Vanadium at the Hf position in baddeleyite-type HfO₂ (charge +2, spin 1/2, about C1 symmetry, nucleus: O with 3 Hf at 2.14 to 2.20 Å and 1 O at 2.44 Å, with the most spin) was studied in HSE (remark: a lower, rearranged state exists), where its principal ¹⁷O hyperfine value (smallest in size) equals 67.3 MHz, its principal ¹⁷O hyperfine value (middle in size) equals 68.1 MHz, its principal ¹⁷O hyperfine value (largest in size) equals -284 MHz and its core-polarization part of the isotropic ¹⁷O hyperfine coupling equals 100 MHz.